First-principles data

Formula; Symmetry; Case; Functional; Result
BaLa2GeS2; P-3m1; -; r²SCAN; net magnetic moment μ 0.00 μB/atom
Na7AgTe4; P42/nmc; -; r2SCAN+rVV10; net magnetic moment μ 0.00 μB/atom
Cs2Zr9Ir12Al5Sb2; P-4m2; -; r²SCAN; volume per atom 20.2 Å3/atom
SnP2S7; C2; -; HSE06+D3; net magnetic moment μ 0.00 μB/atom
Y5GaTe4; C2/m; -; r2SCAN+rVV10; compression modulus 63 GPa
(100)-oriented KBiTiO4 surface; P21/c; against: CdTe; band alignment (HSE06, as a correction to r2SCAN+rVV10); "HSE06 CBO vs. CdTe at the lowest-energy facet 3.61 eV; hybrid-functional (HSE06) hole barrier ΔE_v from CdTe for the most stable surface -1.38 eV; lower of the HSE06 electron and hole injection barriers from CdTe -1.38 eV"
Ti8CN4; P-4m2; -; HSE; calculated band gap 0.00 eV
Cs2MgGeTe2Se2; C2/c; -; HSE06+D3; net magnetic moment μ 0.00 μB/atom
LiMg2AlTe4; Pmn21; -; r2SCAN+rVV10; "shear modulus of elasticity 13 GPa; Young modulus 35 GPa"
Ti9CuC6Sb2; C2/m; -; GGA-PBEsol; ΔH_f -0.81 eV/atom
CoRhAs; Pnma; -; r²SCAN; ΔH_f -0.25 eV/atom
(012)-oriented Sc2GaTe surface; P21/m; -; r²SCAN; WF 3.93 eV
Ta3Ga2N; P4132; -; r²SCAN; ΔH_f -0.62 eV/atom
YCo3O6; C2/m; -; r²SCAN; "shear modulus of elasticity 95 GPa; Young modulus 240 GPa"
LaPdGe; I41md; -; r²SCAN; compression modulus 94 GPa
ordered In3AsSe2.5S0.5; Pmm2; -; r2SCAN+rVV10; net magnetic moment μ 0.00 μB/atom